Rh₅Pt₄Ga₄ in I4/m, No. 87 by r²SCAN -> interband contribution to ε2 at 0.5 eV 91, interband contribution to ε2 at 0.75 eV 74, interband contribution to ε2 at 1 eV 56, interband contribution to ε2 at 1.25 eV 41, interband contribution to ε2 at 1.5 eV 35, interband contribution to ε2 at 2 eV 24
Na₂Ga₂O₂SeS in Pm, No. 6 by r²SCAN -> closest Ga–O contact distance 1.83 Å, closest Ga–S contact distance 2.31 Å, closest Na–O contact distance 2.34 Å, closest Ga–Se contact distance 2.40 Å
NaNpSe₂ in R3̄m, No. 166, neptunium-237 Mössbauer spectra by r2SCAN+rVV10 -> Np isomer shift relative to NpAl₂ 23 mm/s
PbPtO4 in C2/m by r2SCAN + SOC -> r²SCAN bandgap including SOC 1.28 eV
Ca₂Au₂InAl₃ in Cm, No. 8 by r²SCAN -> orbital-resolved DOS at EF for Ca 3d (eV⁻¹ per Ca atom) 0.33, orbital-resolved DOS at EF for Au 5d (eV⁻¹ per Au atom) 0.047, orbital-resolved DOS at EF for In 5s (eV⁻¹ per In atom) 0.030, orbital-resolved DOS at EF for In 5p (eV⁻¹ per In atom) 0.30, orbital-resolved DOS at EF for Al 3p (eV⁻¹ per Al atom) 0.28
Y₃Mg₃RhCuAu in P6̄, No. 174 by r²SCAN -> mean Y Bader volume 17.2 Å³, mean Mg Bader volume 8.5 Å³, mean Rh Bader volume 38.3 Å³, mean Cu Bader volume 39.1 Å³, mean Au Bader volume 39.1 Å³
Cs₂SnIBr₃ in I4mm, No. 107 by r2SCAN+rVV10 -> in-plane electron effective mass m*ab 0.18 m0, me*[001] 5.0 m0
RbHgGeSe₃ in C2/m, No. 12 by r2SCAN+rVV10 -> E_hull 42 meV atom⁻¹, cohesive energy 2.90 eV per atom, theoretical density 5.50 g/cm³, spin-orbit-corrected formation energy per atom -0.618 eV per atom
CsLi₂BaBr₅ in P4/mmm, No. 123 by r2SCAN+rVV10 -> mean atomic volume 31.0 Å3/atom
Ba₃Au₄P₂ in C2/m, No. 12 by r2SCAN+rVV10 -> ΔHf -0.92 eV per atom
La₂PtSi in Amm2, No. 38 by r²SCAN -> wavelength of the reflectance dip 410 nm, reflectance at the local minimum of the reflection spectrum 38 %
MoMnNi₆ in P4/mmm, No. 123 by r²SCAN -> EFG tensor eigenvalue Vzz for Mo 2.53 ×10²¹ V/m², asymmetry parameter of the electric field gradient at Mo 0.00, Mo NQCC (absolute value) 1.34 MHz, highest zero-field quadrupole resonance frequency of the Mo nuclei 0.403 MHz, EFG tensor eigenvalue Vzz for Mn 0.51 ×10²¹ V/m², asymmetry parameter of the electric field gradient at Mn 0.00
ZnIn₂SnSb₄ in I4̄2m, No. 121 by GW (G0W0 from HSE06) -> theoretical Eg^dir 0.43 eV, Z(VBM) 0.75, spectral weight of the quasiparticle peak at the CBM 0.76
LaAc₄N₅ in I4, No. 79 by r²SCAN -> conduction-band density-of-states effective mass 0.42 m0, electron effective density of states (Nc) at 300 K 6.8e+18 cm⁻³, E_CB2 − E_CB1 1.20 eV, effective mass of holes 0.71 m0, valence-band density-of-states effective mass 1.5 m0, effective density of states for holes at T = 300 K 4.6e+19 cm⁻³
ordered In₃.₅Ga₁.₅Sn in P2/m, No. 10 by r²SCAN (remark: elastically unstable) -> theoretical density 6.47 g/cm³
Dy2Mo2O7 in I41/a by r2SCAN+U shifted to the HSE06 gap (remark: 4f levels left out) -> theoretical absorption onset relative to the band gap 0.53 eV, lowest photon energy with direct absorption coefficient α_dir ≥ 10 μm⁻¹ 2.04 eV, absorption coefficient at 589 nm from direct transitions 12 per μm, η_max of an ideal 0.5 μm thick solar cell (direct transitions only) 17.4 %
TbCu₄In in F4̄3m, No. 216 by r²SCAN -> onset of interband transitions 0.63 eV, plasmonic FOM (−Re ε/Im ε) at 633 nm 0.48, solar absorptance αs (opaque) 33 %, T_vis of a 10 nm film 13 %, average interband ε₂ between 800 and 2500 nm 39
Ba3LaV3O12 in Cm by r²SCAN -> mean Ba Bader volume 22.6 Å³, mean La Bader volume 19.7 Å³, mean V Bader volume 7.4 Å³, mean O Bader volume 15.3 Å³
MgZr₃Ti in C2/m, No. 12 by r²SCAN -> free-carrier plasma frequency 2.30 eV, root mean square (RMS) electron velocity on the Fermi surface 2.32 ×10⁵ m/s, electrical resistivity times electron MFP 23.4 ×10⁻¹⁶ Ω m², ħω_p,min 1.74 eV, largest principal value of ωp 2.78 eV, ρλ along the most favorable axis 16.5 ×10⁻¹⁶ Ω m²
Ir3Se8 in R-3 by r²SCAN -> mean Ir Bader volume 17.5 Å³, mean Se Bader volume 20.7 Å³
ZrTaN₃ in Pnma, No. 62 by r²SCAN -> elastic constant C44 111 GPa, elastic constant C55 114 GPa, elastic constant C66 135 GPa
ScZr₄In₅ in P4/mmm, No. 123 by r²SCAN -> interband contribution to ε2 at 0.5 eV 35, interband contribution to ε2 at 0.75 eV 22, interband contribution to ε2 at 1 eV 15, interband contribution to ε2 at 1.25 eV 18, interband contribution to ε2 at 1.5 eV 19, interband contribution to ε2 at 2 eV 16
VNi₂Pt in I4̄m2, No. 119 by r²SCAN -> avg. Bader charge (V) 1.28 e, avg. Bader charge (Ni) -0.11 e, avg. Bader charge (Pt) -1.06 e
K2PuF6 in Immm by r²SCAN -> electron effective mass along [100] 5.2 m0
MgTi₂W in P4/mmm, No. 123 by r²SCAN -> Fermi-level DOS including spin-orbit effects 0.90 per eV per atom, cohesive energy with SOC 4.58 eV per atom
RbBa3BiO6 in R-3c by r²SCAN -> avg. Bader charge (Rb) 0.79 e, avg. Bader charge (Ba) 1.57 e, avg. Bader charge (Bi) 2.41 e, avg. Bader charge (O) -1.32 e
La₃Se₂S in P3̄m1, No. 164 by r2SCAN+rVV10 -> n(La 5d) per atom summed over filled states 2.1, n(La 4f) per atom summed over filled states 0.2, centre of gravity of the occupied La 4f states with respect to the Fermi energy -2.31 eV, n(Se 4p) per atom summed over filled states 4.4, centre of gravity of the occupied Se 4p states with respect to the Fermi energy -4.43 eV, n(S 3p) per atom summed over filled states 4.5
La₂RhGa₂ in C2/m, No. 12 by r²SCAN -> orbital-resolved DOS at EF for La 5d (eV⁻¹ per La atom) 0.74, orbital-resolved DOS at EF for La 4f (eV⁻¹ per La atom) 0.10, orbital-resolved DOS at EF for Rh 4d (eV⁻¹ per Rh atom) 0.40, orbital-resolved DOS at EF for Ga 4s (eV⁻¹ per Ga atom) 0.039, orbital-resolved DOS at EF for Ga 4p (eV⁻¹ per Ga atom) 0.60
Ca₂PtSi₃ in P6/mmm, No. 191 by r²SCAN -> interband contribution to ε2 at 3 eV 13, interband contribution to ε2 at 5 eV 5.5
Cu3CrTe2S2 in Cmm2 by r²SCAN -> maximum local spin magnetic moment μ_spin within a sphere 1.91 μ_B
Ca₃Ga₉Ge₂ in Immm, No. 71 by r²SCAN -> interband contribution to ε2 at 0.5 eV 139, interband contribution to ε2 at 0.75 eV 79, interband contribution to ε2 at 1 eV 47, interband contribution to ε2 at 1.25 eV 33, interband contribution to ε2 at 1.5 eV 29, interband contribution to ε2 at 2 eV 24
NaLi₂AsSe₄ in I4̄2m, No. 121 by r2SCAN+rVV10 -> closest As–Se contact distance 2.33 Å, closest Li–Se contact distance 2.54 Å, closest Na–Se contact distance 3.09 Å